amorphous InGaZnO4 (cooled at 3 K/ps), O atom (bonded to 2 In and 1 Ga; 3.17 Å from the defect) at an O vacancy holding one H (charge -1; as H on metal; the missing O was bonded to 2 In and 1 Zn; nearest metals In at 1.8 Å, In at 1.8 Å, Zn at 2.0 Å, Ga at 3.0 Å and Ga at 3.4 Å) by r2SCAN (remark: not checked against measurements; a learned potential made the glass; metals trap two of the electrons, and in HSE06 such forms are almost never as stable as charge +1; without the cell's charged background, about 0.2 eV higher per unit of positive charge; with the core hole its sign may differ) => initial-state O 1s binding-energy shift (relative to its element's mean in the defect-free film) -0.30 eV, initial-state O 1s binding-energy shift (relative to the same atom without the defect) -0.10 eV
amorphous In-Ga oxide (In:Ga = 3:1), O atom (bonded to 3 In and 1 Ga; to 2 In and 1 Ga without the defect; 3.59 Å from the defect) at interstitial H (charge +1; as a hydroxyl; nearest metals Ga at 2.3 Å, In at 2.6 Å, In at 2.8 Å, In at 3.0 Å and In at 3.0 Å) by r2SCAN (remark: not checked against measurements; a learned potential made the glass; without the cell's charged background, about 0.2 eV higher per unit of positive charge; with the core hole its sign may differ) => initial-state O 1s binding-energy shift (relative to its element's mean in the defect-free film) -0.04 eV, initial-state O 1s binding-energy shift (relative to the same atom without the defect) 0.34 eV
a-In-Zn-O (cation ratio In:Zn = 5:1), O atom (neighbours In at 2.08 Å (which has 6 O), In at 2.22 Å (6 O), Zn at 2.25 Å (5 O), In at 2.27 Å (6 O)), sample 2, generated by quenching, no defect introduced by r2SCAN (remark: not checked against measurements; a learned potential made the glass) => initial-state O 1s binding-energy shift (relative to its element's mean in the defect-free film) -0.29 eV
amorphous Ga-Zn oxide (Ga:Zn = 1:1), O atom (bonded to 2 Ga and 1 Zn; 2.89 Å from the defect) at an O vacancy (charge 0; the missing O was bonded to 2 Ga and 1 Zn; nearest metals Zn at 1.6 Å, Ga at 1.6 Å, Ga at 2.7 Å, Zn at 3.7 Å and Ga at 3.7 Å) by r2SCAN (remark: not checked against measurements; a learned potential made the glass; with the core hole its sign may differ) => initial-state O 1s binding-energy shift (relative to its element's mean in the defect-free film) 0.35 eV, initial-state O 1s binding-energy shift (relative to the same atom without the defect) 0.20 eV
amorphous In-Ga-Zn oxide (In:Ga:Zn = 3:1:2), O atom (bonded to 2 In, 1 Ga and 1 Zn; 3.48 Å from the defect) at an O vacancy (charge 0; the missing O was bonded to 1 In, 1 Ga and 2 Zn; nearest metals Ga at 1.8 Å, Zn at 1.9 Å, Zn at 2.4 Å, In at 2.5 Å and In at 3.4 Å) by r2SCAN (remark: not checked against measurements; a learned potential made the glass; with the core hole its sign may differ) => initial-state O 1s binding-energy shift (relative to its element's mean in the defect-free film) 0.37 eV, initial-state O 1s binding-energy shift (relative to the same atom without the defect) -0.09 eV